## ScTiRh₄Ge₄ (space group Cmmm)
TM results
remark: doubtful: it includes the strain energy of another functional's geometry
ΔE_mix vs. I4/mmm ScRh₂Ge₂ and I4/mmm TiRh₂Ge₂: 2.001 meV atom⁻¹